Calculated properties

We ran r2SCAN+SOC on a neutral nitrogen-site vacancy in hexagonal Ti2NAs (space group P6_3/mmc, no. 194) (32-site supercell) and found that its N(E) within ~0.4 eV of E_F is 0.478 states/eV per atom. When a neutral zirconium-site vacancy in cubic ordered Hf0.5Zr0.5Zn2 (space group F-43m, no. 216) (24-site supercell) is calculated with r2SCAN, the average outward displacement of the defect's nearest neighbors is -0.026 Å and the maximum host-atom displacement Δr_max is 0.204 Å. We ran SevenNet-l3i5 (machine-learned potential) on tetragonal HfIn2 (space group I4_1/amd, no. 141) and found that its softest optical mode frequency at q = 0 (negative if unstable) is 38.45 cm⁻¹. When a neutral Pt vacancy in MnPtCu2 (space group P4/mmm) (32-atom cell) is calculated with PBEsol, the average outward displacement of the defect's nearest neighbors is -0.037 Å and the maximum host-atom displacement Δr_max is 0.061 Å. When the (100) surface of SrRuSi3 (space group I4mm) (8.4 Å film) is calculated with HSEsol, the N(E) within ~0.2 eV of E_F is 0.391 states/eV per atom. We ran r2SCAN+rVV10 on a germanium substitutional on bismuth (site 1 of 2) in tetragonal La4Bi3Te (space group I4/mmm, no. 139) (substituted fraction x = 1/12) and found that its energy of substitution is 0.50 eV. When a tellurium substitutional on sulfur (next to 3 Zr) in a sheet of ordered Hf0.25Zr0.75S2 (substituted fraction x = 1/24) is calculated with LDA, the ionization energy is 6.42 eV. We ran r2SCAN on the (100) surface of triclinic FePdNi3 (space group P-1, no. 2) (8.2 Å slab) and found that its surface energy σ is 2.19 J/m2.